r2SCAN with HSE06 band edges predicts that Hf_Si in sinoite (disilicon dinitride oxide) (remark: such peaks were too low in GaN) has a vertical emission energy for radiative hole capture by the -2 state of 2.74 eV. hybrid DFT (HSE06) gives nitrogen substituting for oxygen in amorphous indium gallium zinc oxide (In:Ga:Zn = 3:2:1) (in place of an O atom that was bonded to two Ga (1.98, 2.11 Å) and two In (2.12, 2.19 Å)) (remark: a learned potential made the glass; not checked against measurements, and a related check on crystals missed; a single hole may be bound too weakly; one site in one model) a (+/0) donor level below the conduction band of 1.12 eV, a (0/-) acceptor level below the conduction band of 1.03 eV, a (+/0) donor level above the valence band of 1.29 eV and a (0/-) acceptor level above the valence band of 1.38 eV. PBE0-D3(BJ)//ωB97X-D3(BJ) predicts that the gas-phase dissociative ionization e⁻ + CH2FCH2F → CH2FCHF + H⁺ + 2 e⁻ (parent molecule: 1,2-difluoroethane) has a thermochemical threshold at 0 K of 17.65 eV. HSE06 + transition-state theory with a kT/h prefactor gives a Si dangling bond (backed by three Si) near the interface of SiO2 on Si0.75Ge0.25(001) strained to Si (0.8 Å into the Si0.75Ge0.25 from interface 2, total charge 0, reaction: Si• + H2 → Si-H + H) (remark: one path at one site in one model; the released atom ends up bonded, not free; an end point may not be fully relaxed; this method missed its lab check) a log10 of the ZPE-corrected forward rate constant in s⁻¹ at 125 °C of 0.5 and a log10 of the ZPE-corrected forward rate constant in s⁻¹ at 400 °C of 5.8. r2SCAN+rVV10 + spin-orbit coupling predicts that W-for-Se substitution in a suspended 2H Janus WSSe monolayer (remark: such values missed their lab check) has a (0/-) acceptor level above the valence band of 1.47 eV, a (0/-) acceptor level below the conduction band of 0.11 eV and a (0/-1) charge transition level relative to the vacuum level of -3.96 eV. ωB97X-D3(BJ) predicts that gaseous YOBr (name: bromooxoyttrium) has a Hirshfeld charge on Y of 0.95 e, a Hirshfeld charge on O of -0.61 e and a Hirshfeld charge on Br of -0.34 e. r2SCAN ΔSCF on r2SCAN+rVV10 geometries gives a surface Mo atom (bonded to 10 Mo, and to 2 F of the adsorbate; 0.1 Å above the adsorbate-free surface's top heavy atom) beside reacted hexafluorobutadiene (split into C4F4 (on Mo) and 2 × F (on Mo)) on clean (110) surface of molybdenum (at a coverage of 0.89/nm²) (remark: its lab check passed, but had no case like this; other products may be lower) a Mo 3d5/2 BE (vs. E_F, one-point calibration to experiment) of 228.06 eV, a Mo 3d5/2 binding energy shift relative to the substrate peak of 0.17 eV, an initial-state Mo 3d5/2 chemical shift referenced to the substrate signal of 0.33 eV and a final-state term of ΔE_B(Mo 3d5/2) relative to the substrate peak of -0.16 eV. harmonic transition-state theory on r2SCAN+rVV10//rev-vdW-DF2 gives *TaCl₂ → *TaCl + *Cl on Al₃Ta(110) (Al-terminated) (remark: the same calculation in rev-vdW-DF2 missed its lab check on barriers) a log10(k_f/s⁻¹) at 200 °C of 4.4, a log10(k_f/s⁻¹) at 300 °C of 5.8, a log10(k_f/s⁻¹) at 400 °C of 6.8 and a common logarithm of the rate constant of the back reaction in s⁻¹ per site, at 300 °C and unit coverages of 9.3. hybrid DFT (HSE06) predicts that Alᵢ in tellurium-I (remark: a charge may not be stable; a lower state may be missing; a further charge may be stable; this method missed its lab check) has a q_max (stable charge states) of 3 e. CCSD(T)//ωB97X-D3(BJ) predicts that the electron-attachment-induced cleavage of vapor-phase SeCl(NCO) into neutral Se(NCO) and the atomic chlorine anion (remark: not checked against measurements) has a thermochemical threshold at 0 K of -1.06 eV. RPBE//r2SCAN+rVV10 gives the reaction O-SiH(NMe2)2* + H2O → O-SiH(NMe2)(OH)* + HNMe2 (co-reactant's ligand exchange; following O-H* + SiH(NMe2)3 → O-SiH(NMe2)2* + HNMe2; the grafted Si is bonded to one O of the surface) on amorphous SiO₂ with a surface OH concentration of 4.1 per nm² (1.45 nm² surface cell) (remark: r2SCAN+rVV10 missed its lab check on barriers; a higher saddle may lie on the way; one patch of a glass that a learned potential made; the by-product is still bonded) a reverse activation barrier measured from the adsorbed final state of 0.27 eV. HSE06 on r2SCAN+rVV10 geometries predicts that vacancy-compensated Ba-doped ZrO₂ (monoclinic, P21/c) with 3.12% Ba on cation sites and 1.56% vacancies on O sites (coherent with the (001) plane of the polar phase at +3% biaxial strain, in its own most stable orientation, one SQS supercell (Zr₃₁BaO₆₃)) (remark: not checked against measurements) has a calculated E_g (counting any defect levels) of 5.22 eV.